Simulation summary

At the DFT-HSE06 level, a (112̄0)-oriented surface of Mg₂CdHgSe₄ [P3m1, #156] (film 4.3 angstroms in thickness) shows an ionization energy of 6.5 eV.
At the r²SCAN+SOC level, a (100)-oriented surface of BaCa₂Au₂ [I4/mmm, #139] (film 4.8 angstroms in thickness) shows a work function of 2.3 eV.
At the DFT (LDA) level, a (111)-oriented surface of CaTl₃ [Pm3̄m, #221] (film 5.5 angstroms in thickness) (remark: doubtful) shows a density of states within about 0.2 eV of the Fermi level of 0.543 states/eV per atom.
According to WC, a (100)-oriented surface of Ni₄Au₂Sn₇ [C2/m, #12] (film 19.7 angstroms in thickness) (remark: doubtful: it includes the strain energy of another functional's geometry) has a surface energy of 1.1 J/m².
At the DFT-r2SCAN level, a (001)-oriented surface of CoPTe [P2₁3, #198] (film 5.8 angstroms in thickness) shows a mean distance to the nearest neighbour of 2.274 Å, a distance between the film's outermost nuclei of 4.467 Å and a shortest distance between two atoms of 2.128 Å.
According to DFT-r2SCAN, a neutral fluorine vacancy (V_F) (site 5 of 5) in Pd₂F₅ [P1̄, #2] (F-rich environment, 28 atoms per supercell) has a formation energy of 2.9 eV.
At the DFT-r2SCAN level, a (010)-oriented surface of K₂Li₃Br₅ [C2/m, #12] (film 8.4 angstroms in thickness) shows a surface energy of 0.2 J/m².
According to vdW-DF3-opt1, a (001)-oriented surface of cubic dizirconium carbide (film 4.7 angstroms in thickness) has an ionization energy of 3.8 eV.
At the GW (G₀W₀@r²SCAN) level, a neutral fluorine vacancy (V_F) in BiCrF₆ [R3̄, #148] (32-atom supercell) shows a calculated widest gap near the Fermi level of 3.451 eV and a calculated gap between filled and empty levels of 3.451 eV.
At the PET-OMat-S (machine-learned potential) level, BaPtZn [P63/mmc] (remark: without LO-TO splitting) shows a highest zone-center phonon of 166 cm⁻¹.
At the DFT-r2SCAN level, a neutral potassium vacancy (V_K) (12-fold site) in K₈Na₃Tl₁₃ [R3̄m, #166] (24-atom supercell) shows a density of states within about 0.4 eV of the Fermi level of 0.497 states/eV per atom.
At the r²SCAN+D3(BJ)-ATM level, the (110) surface of ZnAl3 [P4/mmm] (8.0 Å film) shows a surface energy of 1.2 J/m².
According to DFT-r2SCAN, a neutral ruthenium vacancy (V_Ru) (site 2 of 2) in Ti₈Ru₃Pd [P4/mmm, #123] (48-atom supercell, referenced to the pure elements) has a formation energy of 2.9 eV.
According to vdW-DF-C09, SrHOI [P63mc] has a calculated widest gap near the Fermi level of 3.511 eV and a calculated gap between filled and empty levels of 3.511 eV.
At the DFT-HSE06 level, substitutional boron on the sulfur site (B_S) in Pd₃AgS₄ [P4₂/m, #84] (sublattice concentration 1/16) shows a calculated gap between filled and empty levels of 0.000 eV.
According to DFT (LDA), CaPt₂ [P6₃/mmc, #194] has a density of states within about 0.4 eV of the Fermi level of 0.562 states/eV per atom.